First-principles data

Task: estimate the DFT-r2SCAN result for LiMg₃Ag (Cmcm).
Answer: electrons per atom (filled shells, Ag 4d) 9.9 and band centre from the Fermi level (filled shells, Ag 4d) -5.32 eV

Task: estimate the DFT-r2SCAN result for TaVIr2Ge2 (Pm).
Answer: electrons per atom (filled shells, Ta 5d) 3.8, band centre from the valence band top (filled shells, Ta 5d) -2.63 eV, electrons per atom (filled shells, V 3d) 3.8, band centre from the valence band top (filled shells, V 3d) -1.67 eV, electrons per atom (filled shells, Ir 5d) 7.9 and band centre from the valence band top (filled shells, Ir 5d) -3.42 eV

Q: What does r2SCAN+rVV10 give for Na₂HgIn₂Cl₆ (C2/m)?
A: The electrons per atom (filled shells, Hg 5d) is 10, the band centre from the valence band top (filled shells, Hg 5d) is -4.06 eV, the electrons per atom (filled shells, In 5s) is 1.0, the band centre from the valence band top (filled shells, In 5s) is -5.24 eV, the electrons per atom (filled shells, In 5p) is 1.5 and the electrons per atom (filled shells, Cl 3p) is 5.5.

Task: estimate the DFT-r2SCAN result for NiCuGa₆ (Cmmm).
Answer: electrons per atom (filled shells, Ga 4p) 2.1 and band centre from the Fermi level (filled shells, Ga 4p) -3.92 eV

Task: estimate the DFT-r2SCAN result for La₃RhGa₃ (C2/m).
Answer: electrons per atom (filled shells, Ga 4s) 1.1, band centre from the Fermi level (filled shells, Ga 4s) -6.13 eV, electrons per atom (filled shells, Ga 4p) 2.1 and band centre from the Fermi level (filled shells, Ga 4p) -1.79 eV

Task: estimate the r2SCAN+rVV10 result for HgP₁₅ (P1̄).
Answer: electrons per atom (filled shells, Hg 5d) 9.9, band centre from the valence band top (filled shells, Hg 5d) -7.01 eV, electrons per atom (filled shells, P 3p) 3.3 and band centre from the valence band top (filled shells, P 3p) -4.87 eV

Q: What does DFT-r2SCAN give for Zr₅AgSn₃ (P6₃/mcm)?
A: The electrons per atom (filled shells, Sn 5p) is 3.0 and the band centre from the Fermi level (filled shells, Sn 5p) is -2.61 eV.

Task: estimate the DFT-r2SCAN result for SrMg4In8 (I4/mmm).
Answer: electrons per atom (filled shells, In 5s) 1.4, band centre from the Fermi level (filled shells, In 5s) -5.21 eV, electrons per atom (filled shells, In 5p) 2.4 and band centre from the Fermi level (filled shells, In 5p) -3.03 eV

Q: What does r2SCAN+rVV10 give for C₁₀H₁₄N₂O₅ (P1)?
A: The electrons per atom (filled shells, C 2p) is 2.6, the band centre from the valence band top (filled shells, C 2p) is -5.28 eV, the electrons per atom (filled shells, H 1s) is 0.6, the band centre from the valence band top (filled shells, H 1s) is -5.44 eV, the electrons per atom (filled shells, O 2p) is 4.7 and the band centre from the valence band top (filled shells, O 2p) is -3.38 eV.

Task: estimate the r2SCAN+rVV10 result for Tl₃Sr₂UTe₆ (C2/m).
Answer: electrons per atom (filled shells, Tl 6s) 1.9, band centre from the valence band top (filled shells, Tl 6s) -4.45 eV, electrons per atom (filled shells, Tl 6p) 1.1, electrons per atom (filled shells, U 6d) 2.7, electrons per atom (filled shells, U 5f) 2.9 and band centre from the valence band top (filled shells, U 5f) -0.71 eV

Q: What does DFT-r2SCAN give for Zr₃GaC₂ (P6₃/mmc)?
A: The electrons per atom (filled shells, Zr 4d) is 2.8, the electrons per atom (filled shells, Ga 4s) is 1.3, the band centre from the Fermi level (filled shells, Ga 4s) is -5.63 eV, the electrons per atom (filled shells, Ga 4p) is 2.2, the band centre from the Fermi level (filled shells, Ga 4p) is -1.73 eV and the electrons per atom (filled shells, C 2p) is 3.3.

Task: estimate the r2SCAN+rVV10 result for SrSn₄Se₈ (R3̄m).
Answer: electrons per atom (filled shells, Sn 5s) 1.4, band centre from the Fermi level (filled shells, Sn 5s) -7.69 eV, electrons per atom (filled shells, Sn 5p) 2.0, electrons per atom (filled shells, Se 4p) 4.6 and band centre from the Fermi level (filled shells, Se 4p) -3.12 eV

Q: What does r2SCAN+rVV10 give for BaCu₂Te₂ (Pnma)?
A: The electrons per atom (filled shells, Te 5p) is 5.1 and the band centre from the valence band top (filled shells, Te 5p) is -3.45 eV.

Task: estimate the r2SCAN+rVV10 result for Fr₂PoBr₄Cl₂ (I4/mmm).
Answer: electrons per atom (filled shells, Po 6p) 2.6, electrons per atom (filled shells, Br 4p) 5.5, band centre from the valence band top (filled shells, Br 4p) -1.20 eV, electrons per atom (filled shells, Cl 3p) 5.5 and band centre from the valence band top (filled shells, Cl 3p) -1.70 eV

Task: estimate the DFT-r2SCAN result for Sc₃Rh₂Si₂ (Pbcm).
Answer: electrons per atom (filled shells, Sc 3d) 1.7, band centre from the Fermi level (filled shells, Sc 3d) -2.21 eV, electrons per atom (filled shells, Rh 4d) 8.4, band centre from the Fermi level (filled shells, Rh 4d) -3.25 eV, electrons per atom (filled shells, Si 3p) 3.2 and band centre from the Fermi level (filled shells, Si 3p) -3.21 eV

Task: estimate the DFT-r2SCAN result for CrRh₄Zn₃ (Pmmm).
Answer: electrons per atom (filled shells, Cr 3d) 4.8, band centre from the Fermi level (filled shells, Cr 3d) -2.16 eV, electrons per atom (filled shells, Rh 4d) 8.6, band centre from the Fermi level (filled shells, Rh 4d) -2.31 eV, electrons per atom (filled shells, Zn 3d) 10 and band centre from the Fermi level (filled shells, Zn 3d) -6.83 eV

Q: What does r2SCAN+rVV10 give for Sr₂CaSnSe₄ (P2/m)?
A: The electrons per atom (filled shells, Sn 5s) is 1.9, the band centre from the valence band top (filled shells, Sn 5s) is -5.24 eV, the electrons per atom (filled shells, Sn 5p) is 1.7, the electrons per atom (filled shells, Se 4p) is 5.2 and the band centre from the valence band top (filled shells, Se 4p) is -2.18 eV.

Q: What does DFT-r2SCAN give for YGa2Si (P4/mmm)?
A: The electrons per atom (filled shells, Si 3p) is 2.6 and the band centre from the Fermi level (filled shells, Si 3p) is -3.15 eV.

Task: estimate the DFT-r2SCAN result for Gd(OH)S (P2₁/m).
Answer: electrons per atom (filled shells, H 1s) 0.3, band centre from the valence band top (filled shells, H 1s) -6.78 eV, electrons per atom (filled shells, S 3p) 4.8 and band centre from the valence band top (filled shells, S 3p) -1.29 eV

Q: What does r2SCAN+U give for Mg₃₀ZnNiO₃₂ (P4/mmm)?
A: The electrons per atom (filled shells, Zn 3d) is 9.9, the band centre from the valence band top (filled shells, Zn 3d) is -4.81 eV, the electrons per atom (filled shells, Ni 3d) is 8.2, the band centre from the valence band top (filled shells, Ni 3d) is -2.80 eV, the electrons per atom (filled shells, O 2p) is 5.5 and the band centre from the valence band top (filled shells, O 2p) is -2.64 eV.

Q: What does DFT-r2SCAN give for Zr₃Ir₄Ge₂Si₂ (Immm)?
A: The electrons per atom (filled shells, Zr 4d) is 3.1, the band centre from the Fermi level (filled shells, Zr 4d) is -2.79 eV, the electrons per atom (filled shells, Ir 5d) is 8.1, the band centre from the Fermi level (filled shells, Ir 5d) is -3.48 eV, the electrons per atom (filled shells, Ge 4s) is 1.3 and the band centre from the Fermi level (filled shells, Ge 4s) is -9.70 eV.

Task: estimate the DFT-r2SCAN result for platinum monoboride (P1̄).
Answer: electrons per atom (filled shells, Pt 5d) 8.7, band centre from the Fermi level (filled shells, Pt 5d) -4.66 eV, electrons per atom (filled shells, B 2p) 2.4 and band centre from the Fermi level (filled shells, B 2p) -5.29 eV

Q: What does DFT-r2SCAN give for Hf₄CoGe (I422)?
A: The electrons per atom (filled shells, Hf 5d) is 3.1, the band centre from the Fermi level (filled shells, Hf 5d) is -1.77 eV, the electrons per atom (filled shells, Co 3d) is 7.8, the band centre from the Fermi level (filled shells, Co 3d) is -2.23 eV, the electrons per atom (filled shells, Ge 4s) is 1.3 and the band centre from the Fermi level (filled shells, Ge 4s) is -9.41 eV.

Q: What does DFT-r2SCAN give for Hf2Fe3Sn (P63/mmc)?
A: The electrons per atom (filled shells, Hf 5d) is 3.1, the band centre from the Fermi level (filled shells, Hf 5d) is -2.34 eV, the electrons per atom (filled shells, Fe 3d) is 6.8, the band centre from the Fermi level (filled shells, Fe 3d) is -2.54 eV, the electrons per atom (filled shells, Sn 5s) is 1.3 and the band centre from the Fermi level (filled shells, Sn 5s) is -8.78 eV.